| crystal | symmetry | case | method | remark | result |
|---|---|---|---|---|---|
| the gas-phase ion-pair formation e⁻ + WEtCl5 → WCl5⁻ + C2H5⁺ + e⁻ | - | - | r2SCAN-D4//ωB97X-D3(BJ) | not checked against measurements | thermochemical onset at 0 K 6.09 eV |
| orthorhombic Rh2Si | Pnma, no. 62 | off-stoichiometric, +0.2 at.% Si | PBEsol + dilute-defect thermodynamics | the same calculation in r2SCAN missed its lab check on diffusion in compounds; a lower path may exist | effective Arrhenius activation energy at 300 °C for vacancy-mechanism diffusion along [010] via V_Si, vacancy formation included 6.35 eV; effective activation energy for diffusion along b via the Rh antisite-vacancy pair at 300 °C (formation + migration) 10.09 eV; effective activation energy for divacancy-mediated diffusion along the b axis at 300 °C (formation + migration) 5.15 eV |
| bare W(110) | - | full inhibitor layer of ethanethiol (bound by EtSH → C2H5S* + ½ H2), 1.48 nm² cell, 6.1 molecules per nm² | optB88-vdW//r2SCAN+rVV10 | r2SCAN+rVV10 missed its lab check on layers' densities and losses; the full layer's count is a toss-up | average reaction energy per molecule -2.29 eV; reaction energy for returning the most weakly bound molecule to the layer -2.31 eV |
| binding of neutral C2H8O7P2 to [Ti(OH)4(H2O)2] in water yielding [TiO(C2H6O7P2)(H2O)3] and 2 H2O | - | ligand, in any protonation state: 1-hydroxyethane-1,1-diphosphonate | PBE0-D3(BJ)/SMD//B3LYP-D4 with no outer waters | not checked against measurements, and ωB97M-V/SMD's mean absolute error on binding constants is 8.1 log units | decadic logarithm of Keq at 25 °C 17.8 |
| gas-phase reaction La(OMe)3 + NH3 → La(NH2)(OMe)2 + MeOH | - | - | transition-state theory on r2SCAN-D4//ωB97M-V | not checked against measurements; the saddle lies below the separated products; the reactants first form a complex; the barrier from the reactants' complex may be much higher | log10 of the pseudo-first-order rate constant in s⁻¹ at 100 Pa of co-reactant and 200 °C -2.1; log10 of the pseudo-first-order rate constant in s⁻¹ at 100 Pa of co-reactant and 300 °C -0.4; log10 of the pseudo-first-order rate constant in s⁻¹ at 100 Pa of co-reactant and 400 °C 0.9 |
| (10-15)[1-210] symmetric tilt grain boundary in hcp Zr | - | - | DFT (r2SCAN) | not checked against measurements; r2SCAN puts another bulk phase lower; may depend on the cell's size | Griffith work of fracture to the crystal's plain, relaxed surfaces 2.98 J/m^2 |
| aqueous Si(OH)2F-OSi(OH)3 + H2O2 reaction (Si–O cleaved, etchant O–O bond preserved, SiO2 cluster model) | - | associative pathway, 3 additional explicit waters, etchant concentration 1 mol/L | LC-ωPBE-D3(BJ)/SMD//B3LYP-D4 | this method missed its lab check; the change with temperature is unreliable | log10 k (Eyring, per bond, k in s⁻¹, 80 °C, 1 M etchant) -1.1 |
| adsorbate-free Mo(110) paired with AlN(0001) bearing one NH2 or NH3 on each surface Al atom in a 3:1 ratio | - | initial uptake of bis(ethylbenzene)molybdenum with no inhibitor, precursor pressure of 10 Pa | transition-state theory on r2SCAN+rVV10 (no better than guessing on published processes) | this method missed its lab check on sticking probabilities; first steps on ideal surfaces, not a film's selectivity; this approach missed its lab check on selectivity; uptake on AlN is rough; uptake on Mo(110) may be too high | log10 of the Mo(110)/AlN uptake rate ratio at 150 °C 14.8; log10 of the Mo(110)/AlN uptake rate ratio at 250 °C 13.3; log10 of the Mo(110)/AlN uptake rate ratio at 350 °C 12.2 |
| single Ru atom on freestanding 1H-WSe2 monolayer with two adjacent Se column vacancies (four Se atoms missing) | - | at the transition state for crossing the sheet | r2SCAN+rVV10 | - | distance from the sheet's mid-plane 0.16 angstrom; Bader partial charge of ruthenium -0.52 e; Hirshfeld magnetic moment of Ru 0.00 Bohr magnetons; total magnetic moment 0 Bohr magnetons; shortest Ru–W distance d_min 2.37 angstrom; shortest Ru–Se distance d_min 2.61 angstrom |
| amorphous indium-zinc oxide (1:3 In:Zn) | - | O atom (bonded to 4 Zn at 1.90 to 2.05 Å), defect-free quenched configuration #1 | r2SCAN with semicore states | such values missed their lab check; a learned potential made the glass | ¹⁷O quadrupolar coupling constant C_Q -1.00 MHz |
| adsorbed NH2 layer on Mo–N-terminated β-phase Mo2N(001) | - | 1.08 nm² surface supercell | r2SCAN+rVV10//rev-vdW-DF2 | not checked against measurements | mean reaction energy per adsorbate for forming the adlayer from NH3(g) and H2(g), at 10.2 nm⁻² -0.90 eV; mean reaction energy per adsorbate for forming the adlayer from NH3(g) and H2(g), at 11.1 nm⁻² -0.81 eV; mean reaction energy per adsorbate for forming the adlayer from NH3(g) and H2(g), at 12.0 nm⁻² -0.69 eV |
| P21/c ZrO2 with 6.25% of the cations replaced by Ga and 6.25% by Nb | - | fully relaxed Zr28Ga2Nb2O64 supercell, one special quasi-random structure | DFT (r2SCAN) | - | mean static relative permittivity at constant strain 21.0; smallest eigenvalue of the static εr tensor at zero strain change 17.2; middle principal static relative permittivity at fixed strain 22.1; highest principal static k value at fixed strain 23.8 |